Calculated properties

hydrogen interstitial in melt-quenched amorphous InGaZnO₄ (3 K/ps), site mean
functional: r²SCAN + transition-state theory
remark: a learned potential made the glass; not checked against measurements
log10 of the proton hop rate (s⁻¹) to another O, lowest-barrier hop, charge state +1, 100 °C: 5.2
log10 of the proton hop rate (s⁻¹) to another O, lowest-barrier hop, charge state +1, 250 °C: 7.4
log10 of the proton hop rate (s⁻¹) to another O, lowest-barrier hop, charge state +1, 400 °C: 8.5